WC gives B2 InPd a density of states within about 0.2 eV of the Fermi level of 0.350 states/eV per atom and a mean Fermi velocity of 9.948 10⁵ m/s. DFT-PBEsol predicts that Mo2O3 (space group R-3c) (+1.5% uniaxial strain along [11-20]) has a density of states within about 0.2 eV of the Fermi level of 0.161 states/eV per atom, an energy relative to the unstrained cell of 2.215 meV/atom and a uniaxial stress, positive in tension of 4.550 GPa. DFT-r2SCAN gives AgRuGa (space group Pmmm) a density of states within about 0.2 eV of the Fermi level of 0.482 states/eV per atom, a Drude plasma energy (mean over directions) of 5.673 eV and a resistivity times mean free path, ρλ (mean over directions) of 11.21 10⁻¹⁶ Ω m². DFT (LDA) gives MoTiS4 (space group R3m) (with the lattice vectors of ZrMoS4) a density of states within about 0.2 eV of the Fermi level of 0.433 states/eV per atom. rev-vdW-DF2 gives Ga4PBiSb2 (space group Pmm2) a density of states within about 0.2 eV of the Fermi level of 0.040 states/eV per atom. TM predicts that NiWTi2 (space group Fm-3m) has a density of states within about 0.2 eV of the Fermi level of 0.490 states/eV per atom and a mean Fermi velocity of 3.060 10⁵ m/s. DFT (LDA) gives AgPd2Sc (space group P4/mmm) (with the lattice vectors of ScPd2Cu) a density of states within about 0.2 eV of the Fermi level of 0.246 states/eV per atom and a mean Fermi velocity of 2.905 10⁵ m/s. HSE03 predicts that BaCa2Y (space group P4/mmm) has a density of states within about 0.2 eV of the Fermi level of 1.232 states/eV per atom and a mean Fermi velocity of 1.631 10⁵ m/s.